Computed values

1. triclinic Sn2Au3AgS4Te2 (#1): B3PW91 (remark: doubtful: it includes the strain energy of another functional's geometry) excess enthalpy over a mechanical mixture of Cmc21 Ag2SnS2Te and Cmc21 Au2SnS2Te 41.96 meV/atom